Computed values

[r2SCAN+U] InVSbO6 (C2/c): V–O nearest-neighbor distance = 1.88 Å, Sb–O nearest-neighbor distance = 1.96 Å, In–O nearest-neighbor distance = 2.16 Å
[r2SCAN+rVV10] Ac2ONI (I-4m2): Ac–N nearest-neighbor distance = 2.45 Å, Ac–O nearest-neighbor distance = 2.45 Å, Ac–I nearest-neighbor distance = 3.86 Å
[r2SCAN] Zr3NiAu2Al3 intermetallic (P-62m): Ni–Al nearest-neighbor distance = 2.57 Å, Au–Al nearest-neighbor distance = 2.63 Å, Zr–Ni nearest-neighbor distance = 2.68 Å
[r2SCAN] Sc3Ni8Sn intermetallic (P3m1): Ni–Ni nearest-neighbor distance = 2.38 Å, Sc–Ni nearest-neighbor distance = 2.77 Å, Ni–Sn nearest-neighbor distance = 2.78 Å